{"formula": "tetragonal CoAgAl₂", "sg": "P4/mmm", "case": "+1% uniaxial strain along [001]", "xc": "DFT-r2SCAN", "magnetic moment [μ_B/atom]": 0.15}
{"formula": "trigonal GeVCO₅", "sg": "P3₁", "xc": "DFT-r2SCAN", "magnetic moment [μ_B/atom]": 0.12}
{"formula": "NiAs-type CrTe", "case": "+0.75% shear strain between [11-20] and [0001]", "xc": "DFT-PBEsol", "magnetic moment [μ_B/atom]": 1.91, "measured": "unstrained CrTe (NiAs type, P63/mmc): saturation moment per atom 1.23 μB"}
{"formula": "trigonal Nb₂TiO₆", "sg": "P3̄m1", "xc": "DFT-PBEsol", "magnetic moment [μ_B/atom]": 0.03}
{"formula": "orthorhombic Hf₂CoNi₃Si₄", "sg": "C222", "case": "-0.75% biaxial strain in the (100) plane", "xc": "DFT-PBE", "magnetic moment [μ_B/atom]": 0.09}
{"formula": "hexagonal Co₂RhNiP₂", "sg": "P6̄2m", "xc": "vdW-DF-cx", "magnetic moment [μ_B/atom]": 0.10}
{"formula": "orthorhombic MnFe₂Pt₄Pd₅", "sg": "Pmmm", "xc": "LAK", "magnetic moment [μ_B/atom]": 1.20}
{"formula": "L10 CoPd", "xc": "DFT-PBE", "magnetic moment [μ_B/atom]": 1.16, "measured": "CoPd (Fm-3m): saturation moment per atom 1.16 μB (extrapolated to 0 K and infinite field, magnetic induction)"}
{"formula": "monoclinic TiMnS₄", "sg": "P2₁/c", "xc": "DFT-PBEsol", "magnetic moment [μ_B/atom]": 0.36}
{"formula": "tetragonal Ca₂RuSnO₆", "sg": "P4/mmm", "xc": "DFT-PBE", "magnetic moment [μ_B/atom]": 0.19}
{"formula": "Mn2PtPd", "sg": "P4/mmm", "xc": "DFT-r2SCAN", "remark": "not the ground state", "magnetic moment [μ_B/atom]": 2.29}
{"formula": "Ti3VO8", "sg": "P-4m2", "case": "-1.5% uniaxial strain along [001]", "xc": "DFT-PBE", "magnetic moment [μ_B/atom]": 0.08}
{"formula": "orthorhombic ZrTiCr₂Fe₂", "sg": "Amm2", "xc": "DFT-PBE", "magnetic moment [μ_B/atom]": 0.32}
{"formula": "rhombohedral TiBiSc₂O₆", "sg": "R3", "case": "on the lattice of TiBiFe2O6", "xc": "DFT-PBE", "magnetic moment [μ_B/atom]": 0.10}
{"formula": "rhombohedral Sc₂FeAl₃", "sg": "R3̄m", "xc": "r2SCAN+rVV10", "magnetic moment [μ_B/atom]": 0.34}
{"formula": "triclinic Fe₆MoO₁₂", "sg": "P1", "xc": "DFT-r2SCAN", "magnetic moment [μ_B/atom]": 0.00}
{"formula": "Mn3NiN", "sg": "Pm-3m", "xc": "DFT-PBE", "magnetic moment [μ_B/atom]": 1.47}
{"formula": "VPtS2Se2", "sg": "P3m1", "case": "on the lattice of SnPtS2Se2", "xc": "DFT-PBE", "magnetic moment [μ_B/atom]": 0.19}
{"formula": "tetragonal Cd₂MnGeO₅", "sg": "P4/nmm", "xc": "PBE+U", "magnetic moment [μ_B/atom]": 0.00}
{"formula": "tetragonal TaNiGa₂", "sg": "I4/mmm", "case": "on the lattice of TaNiAl2", "xc": "DFT-PBEsol", "magnetic moment [μ_B/atom]": 0.00}
{"formula": "rhombohedral KCo₃Al₈O₁₇", "sg": "R3m", "xc": "PBE+U", "magnetic moment [μ_B/atom]": 0.00}
{"formula": "monoclinic Mn₂PI", "sg": "Cm", "case": "-1% uniaxial strain along [100]", "xc": "DFT-HSE06", "magnetic moment [μ_B/atom]": 0.00}
{"formula": "CoVS₂Br₂", "case": "atomically thin sheet, +1.5% biaxial strain in its plane", "xc": "RPBE", "magnetic moment [μ_B/atom]": 0.35}
{"formula": "monoclinic Nb₂CoFeS₂", "sg": "Pm", "xc": "DFT-PBE", "magnetic moment [μ_B/atom]": 0.52}